Computed values

Calculations on N diffusion along the (11-23)[1-100] symmetric tilt grain boundary in hcp Ru with RPBE (remark: the same calculation in r2SCAN missed its lab check) yield a segregation energy referenced to the solute's lowest-energy site in bulk Ru (negative values favor segregation) of -1.42 eV.